{"formula": "GaInSbP", "sg": "I212121", "xc": "SCAN", "remark": "doubtful: it includes the strain energy of another functional's geometry", "mixing energy relative to InGaSb2 and InGaP2 in the P-4m2 structure [meV per atom]": 31.54}